compound; space group; case; method; remark; result
Lu2Al3P3S3; Pmm2; -; HSE; -; calculated minimum direct band gap 2.617 eV
Nb2Co2SiGe; P-4m2; +1.2% uniaxial strain along [001]; GGA-PBEsol; -; calculated minimum direct band gap 1.230 eV
AgGa2S3I; Cm; -; AK13; -; calculated minimum direct band gap 2.274 eV
Zn₆SSe₂Te₃; Pm; -; HSE06@PBE; -; calculated minimum direct band gap 1.856 eV
HgMgGe₂P₄; I4̄; uniaxial strain ∥ [001]: -1.2%; HSE; -; "calculated minimum direct band gap 1.864 eV; median of the optical transition energies 4.821 eV; elastic strain energy 0.628 meV/atom; uniaxial stress (tension positive) -0.720 GPa"
SiC2N4; Pn-3m; +1.2% biaxial strain in the (111) plane; HSE; -; "calculated minimum direct band gap 5.582 eV; median of the optical transition energies 7.964 eV; elastic strain energy 0.100 meV/atom; average in-plane stress (tensile positive) -0.010 GPa"
CdCu₂SiSe₂Te₂; C2; uniaxial ε_[001] = -3%, ε_⊥ = 0; HSE; -; "calculated minimum direct band gap 1.484 eV; elastic strain energy 6.268 meV/atom; uniaxial stress (tension positive) -2.563 GPa"
RuCrP; Pnma; +2.4% biaxial strain parallel to (001); r²SCAN; doubtful: the gap is so narrow that the bands may be crossed or inverted; calculated minimum direct band gap 0.180 eV
Zn₃HgSTe₃; R3m; +1.5% biaxial strain parallel to (0001); PBE0-1/3; -; calculated minimum direct band gap 1.781 eV
K2SnSeTe; P21/m; +2.25% uniaxial strain along [010]; r²SCANh; -; calculated minimum direct band gap 1.676 eV
Zn₄BeS₃Se₂; I4̄m2; -; HSE; -; calculated minimum direct band gap 3.365 eV
PbSnSr₈O₁₂; R3̄; uniaxial strain ∥ [112̄0]: -1%; HSE; -; "calculated minimum direct band gap 3.939 eV; median of the optical transition energies 9.971 eV"
ZrCaSe₃; Pnma; -; GGA-PBEsol; doubtful: the gap is so narrow that the bands may be crossed or inverted; calculated minimum direct band gap 0.097 eV
C2H8CdN2O4Te2; P21/c; at 8 GPa; HSE; -; "calculated minimum direct band gap 2.992 eV; direction-averaged hole mass m_h (harmonic mean) 1.323 m₀"
Pb₄MgSSe₄; I4/m; +1% biaxial strain parallel to (001); LDA (VWN); doubtful: the k-points may have missed a band edge, or a crossing of bands; calculated minimum direct band gap 0.948 eV
Ag₄C₄N₄Te₃S; Pm; +1.5% biaxial strain parallel to (001); evGW0@r²SCAN; -; "calculated minimum direct band gap 3.053 eV; median of the optical transition energies 6.875 eV"
MgCdZn2S4; I-42m; +0.75% biaxial strain in the (001) plane; SCAN+rVV10; -; calculated minimum direct band gap 2.466 eV
Al₃InBAs₅; Cm; -; GW (G0W0 from HSE06); -; calculated minimum direct band gap 1.756 eV
Rb₂AsGeH; P2₁/m; -; HSE; -; calculated minimum direct band gap 0.885 eV
KRbC₂O₂; Cmcm; -; DD-r²SCANH; -; calculated minimum direct band gap 5.177 eV
C₁₂H₁₀Br₂ZnN₂O₄; P1̄; -; HSE06+D3; -; calculated minimum direct band gap 3.390 eV
C₄H₆N₄O₃S₂; P1̄; -1% biaxial strain parallel to (100); LDA; -; calculated minimum direct band gap 3.372 eV
In₈N₇Sb; P4̄m2; -; HISS+SOC; doubtful: the gap is so narrow that the bands may be crossed or inverted; calculated minimum direct band gap 0.236 eV
C₆H₈N₂; P2₁/c; at 1.5 GPa; DSH; -; calculated minimum direct band gap 6.032 eV